| crystal | symmetry | functional | heat of formation [eV atom⁻¹] |
|---|---|---|---|
| Au8SnSi | P-42m | DFT (r2SCAN) | 0.04 |